Simulation summary

We ran r²SCAN on Cs4TiGeCl12 (R-3m) and found that its wavenumber of the lowest-lying optical phonon at the Brillouin zone centre (negative if imaginary) is 28.07 cm⁻¹, its average high-frequency dielectric constant is 2.880 and its directionally averaged long-wavelength refractive index is 1.697.